B3LYP-D4/C-PCM gives the second intermediate species formed as H$_{3}$PO$_{4}$ splits the silicon–oxygen bond of SiF$_{3}$-OSiH$_{3}$ (a cluster mimicking SiO$_{2}$) in aqueous solution (1 further explicit water, etchant at 1 mol/L, associative path; at this point: adduct) a silicon–oxygen separation along the bond to the leaving group of 1.739 angstrom. B3LYP-D4/C-PCM predicts that the fifth transition state in the aqueous cleavage of the Si-O bond of SiF3-OSiH3 (a cluster model of SiO2) by H3PO4 (1 further explicit water, etchant at 1 mol/L, associative path; at this point: Si-O breaks) has a silicon–oxygen separation along the bond to the leaving group of 2.391 angstrom and an abs(ν$_{imag}$) of 81 cm-1. B3LYP-D4/C-PCM predicts that the first intermediate in the aqueous cleavage of the Si-O bond of SiF3-OTi(OH)3 (a cluster model of a silicate of Ti) by HF (3 further explicit waters, etchant at 1 mol/L, associative path; at this point: adduct) has a silicon–oxygen separation along the bond to the leaving group of 1.643 angstrom. B3LYP-D4/C-PCM gives the first transition state in the aqueous cleavage of the Si-O bond of Si(OH)3-OB(OH)3⁻ (a cluster model of borosilicate glass) by two HF (3 further explicit waters, etchant at 1 mol/L, its parts already together, associative path; at this point: Si-F forms) a silicon–oxygen separation along the bond to the leaving group of 1.624 angstrom, an abs(ν$_{imag}$) of 169 cm-1, an internuclear distance of the nascent Si–F bond of 2.124 angstrom and an angle between the incoming and leaving groups at the reaction center of 88 degrees. B3LYP-D4/C-PCM predicts that the first transition state in the aqueous cleavage of the Si-O bond of Si(CH3)2-O in the ring Si(CH3)2O(SiH2O)2 (a cluster model of a low-k organosilicate) by HF2⁻ (3 further explicit waters, etchant at 1 mol/L, associative path; at this point: Si-F forms) has a silicon–oxygen separation along the bond to the leaving group of 1.762 angstrom, an abs(ν$_{imag}$) of 119 cm-1, an internuclear distance of the nascent Si–F bond of 2.426 angstrom and an angle between the incoming and leaving groups at the reaction center of 177 degrees. B3LYP-D4/C-PCM gives the first intermediate in the aqueous cleavage of the Si-O bond of Si(NH2)3-OSiH3 (a cluster model of silicon oxynitride) by HF with H3PO4 (3 further explicit waters, etchant at 1 mol/L, its parts already together, associative path; at this point: adduct) a silicon–oxygen separation along the bond to the leaving group of 1.654 angstrom, a new Si–F bond length of 1.735 angstrom and an angle subtended at the central atom by the added group and the leaving group of 93 degrees. B3LYP-D4/C-PCM gives the first intermediate in the aqueous cleavage of the Si-O bond of Si-OH at a corner of the cube Si8O12, whose other corners bear H (a cluster model of SiO2) by HF2⁻ (3 further explicit waters, etchant at 1 mol/L, associative path; at this point: adduct) a silicon–oxygen separation along the bond to the leaving group of 1.681 angstrom, a new Si–F bond length of 1.748 angstrom and an angle subtended at the central atom by the added group and the leaving group of 87 degrees. B3LYP-D4/C-PCM predicts that the second activated complex formed as H$_{3}$PO$_{4}$ splits the silicon–oxygen bond of SiF$_{3}$-OSi(OH)$_{3}$ (a cluster mimicking SiO$_{2}$) in aqueous solution (2 further explicit waters, etchant at 1 mol/L, associative path; at this point: Si-O forms) has a silicon–oxygen separation along the bond to the leaving group of 1.687 angstrom, an abs(ν$_{imag}$) of 58 cm-1, an internuclear distance of the nascent Si–O bond of 2.714 angstrom and an angle between the incoming and leaving groups at the reaction center of 75 degrees. B3LYP-D4/C-PCM predicts that transition state 3 of the SiF$_{3}$-OSiH$_{3}$ + HF$_{2}$⁻ reaction in water (Si–O scission pathway, cluster model of SiO$_{2}$) (1 further explicit water, etchant at 1 mol/L, associative path; at this point: Si-O breaks and 2 H transfers) has a silicon–oxygen separation along the bond to the leaving group of 2.824 angstrom and an abs(ν$_{imag}$) of 67 cm-1. B3LYP-D4/C-PCM gives the first transition state in the aqueous cleavage of the Si-O bond of Si(OH)3-OH by water (2 further explicit waters, in pure water, associative path; at this point: Si-O forms and 2 H transfers) a silicon–oxygen separation along the bond to the leaving group of 1.723 angstrom, an abs(ν$_{imag}$) of 436 cm-1, an internuclear distance of the nascent Si–O bond of 1.790 angstrom and an angle between the incoming and leaving groups at the reaction center of 90 degrees. B3LYP-D4/C-PCM predicts that the first intermediate in the cleavage of the Si–O bond of the SiO$_{2}$ cluster model Si(OH)$_{3}$-OSiH$_{3}$ by H$_{3}$PO$_{4}$ in aqueous solution (1 further explicit water, etchant at 1 mol/L, associative path; at this point: adduct) has a silicon–oxygen separation along the bond to the leaving group of 1.703 angstrom. B3LYP-D4/C-PCM gives the second transition state in the aqueous cleavage of the Si-O bond of Si(OH)2F-OSiH3 (a cluster model of SiO2) by HF (2 further explicit waters, etchant at 1 mol/L, associative path; at this point: H transfer) a silicon–oxygen separation along the bond to the leaving group of 1.818 angstrom and an abs(ν$_{imag}$) of 518 cm-1.